Simulation summary

1. CuO (P4$_2$/mmc), (001) in-plane biaxial strain of +1.5%: DFT-LDA electronic DOS in a window of about ±0.2 eV centered on the Fermi energy 0.546 states/eV per atom, avg. Fermi velocity v$_F$ 3.049 10⁵ m/s, total energy per atom referenced to zero strain 2.701 meV/atom, average in-plane stress (σ$_{xx}$ + σ$_{yy}$)/2 (tensile > 0) 3.129 GPa
2. Ag$_2$Br$_2$INa (P3m1), (11-20) in-plane biaxial strain of +2%: SevenNet-0 (machine-learned potential) mean atomic volume 28.0 Å³ per atom
3. InO$_6$ScY$_2$ (R3): DFT (PBE) computed VBM–CBM gap 3.70 eV
4. BaO$_6$PbSn$_2$ (P4/mmm): r2SCAN meta-GGA enthalpy of formation -2.04 eV per atom
5. ordered Hg$_{0.8}$Zn$_{0.2}$Te (I-4m2), (110) in-plane biaxial strain of +2.25%: Stillinger-Weber (force field) total energy per atom referenced to zero strain 5.052 meV/atom, average in-plane stress (σ$_{xx}$ + σ$_{yy}$)/2 (tensile > 0) 1.099 GPa
6. Fe3Sn (Fm-3m): PET-OMat-S (machine-learned potential) (remark: without LO-TO splitting) maximum zone-center phonon frequency (no LO-TO splitting) 241 cm^-1
7. pseudobrookite MgO$_5$Ti$_2$: GFN1-xTB (tight binding) (remark: doubtful) average electron effective mass 2.26 m_e
8. Bi$_2$GeTe$_4$, isolated sheet: MS2 (remark: doubtful) electron affinity 4.36 eV
9. AlBN$_2$ (P-6m2), P = 4.5 GPa: PBE+D3(BJ) a 2.853 Å, cell length c 6.149 Å, crystallographic density D$_x$ 2.522 g/cm^3, average nearest-neighbor distance 1.647 Å, shortest Al nearest-neighbour distance 1.647 Å, largest Al–ligand distance in the first coordination shell 1.647 Å
10. GeS$_2$SnTe$_2$ (Pm), P = 6 GPa: r2SCAN+D3(BJ) mean atomic volume 22.4 Å³ per atom
11. FeGa (Pm-3m): DFT (PBEsol) (remark: doubtful) enthalpy of formation -0.14 eV per atom
12. As$_2$Cu$_2$S$_3$Se$_2$Te (Cm): DFT (PBE) mean atomic volume 25.9 Å³ per atom
13. ordered TlCl$_{0.5}$Br$_{0.5}$ (Amm2): DFT (PBE) mean atomic volume 35.1 Å³ per atom
14. NiP$_2$S$_6$V (C2): r2SCANh largest local spin magnetic moment μ$_{spin}$ 2.371 Bohr magnetons
15. PtIr2Al6 (Pmmm), -1% biaxial strain in the (001) plane: DFT (PBEsol) electronic DOS in a window of about ±0.2 eV centered on the Fermi energy 0.382 states/eV per atom, total energy per atom referenced to zero strain 4.006 meV/atom, average in-plane stress (σ$_{xx}$ + σ$_{yy}$)/2 (tensile > 0) -3.931 GPa
16. Ga$_2$GeO$_7$Si (Cm): DFT (PBEsol) enthalpy of formation -2.11 eV per atom
17. GeHfO$_{14}$Sc$_4$Si$_2$ (Cm), at the lattice parameters of In$_4$HfGeSi$_2$O$_{14}$: r2SCAN meta-GGA average nearest-neighbor distance 1.798 Å, ⟨d⟩ from the Sc site to its 6 NNs 2.179 Å
18. ZrSe2 (Fm-3m): DFT (PBEsol) softest optical mode frequency at q = 0 (negative if unstable) 127.9 cm^-1
19. HfN$_3$RuZr (P-3m1): MACE-MPA-0 (machine-learned potential) enthalpy of formation -0.99 eV per atom
20. K6MnO4 (P63mc): PET-OMat-S (machine-learned potential) G$_{VRH}$ 15.94 GPa, E$_{VRH}$ 40.70 GPa, stiffness matrix element C11 50.79 GPa, stiffness matrix element C12 20.65 GPa, stiffness matrix element C13 16.84 GPa, stiffness matrix element C33 64.14 GPa
21. Al$_6$GaSb$_7$ (I-4m2): DFT (PBE) hole effective mass (harmonic mean over directions) 0.160 m_e
22. PbGe4Se3Te2 (R3m), +2.4% biaxial strain in the (0001) plane: optB88-vdW mean atomic volume 28.5 Å³ per atom
23. BaHfIr$_6$Si$_4$ (P6/mmm): r2SCAN meta-GGA (remark: doubtful: it includes the strain energy of another functional's geometry) enthalpy of formation -0.65 eV per atom
24. tetragonal perovskite O$_3$PbTi, +0.8% [110] uniaxial strain: HSE06 hybrid DFT computed VBM–CBM gap 2.88 eV